First-principles data

NiAu, slab cut parallel to the (001) plane, about 14 Å thick, with silver in place of the outermost gold by PBEsol+DMFT => theoretical band gap Eg 0.0 eV